Computed values

We ran r²SCAN on B trapped at a vacancy of C in ZrC (zirconium(IV) carbide) [Fm-3m] (B adjacent to 6 Zr) and found that its shortest B-Zr distance is 2.40 Å and its distance of B from the nearest ideal C site (a vacated one) is 0.00 Å.